Computed values

A Si atom (in Cl4H3N2Si2; bonded to N, Cl and Si, and to N of the surface) of the adsorbed product of the step N-Si(SiCl3)Cl2* + N2H4 → N-Si(SiCl3)Cl(NHNH2)* + HCl (earlier: Si2Cl6 binds at N-H and loses Cl as HCl; SiCl3 = trichlorosilyl) on β-Si3N4(0001) termination carrying 6.0 NH2 + 6.0 NH per nm² (surface coverage 0.67 nm⁻²) was studied in PBEsol ΔSCF on r2SCAN+rVV10 geometries (remark: its lab check passed, but had no case like this; the product may have lower forms), where its binding energy E_b of the silicon 2p3/2 level with respect to the vacuum level of the surface without adsorbates (calibrated to one measured line) equals 105.88 eV and its Si 2p3/2 chemical shift referenced to the substrate's own Si 2p3/2 line equals 1.33 eV.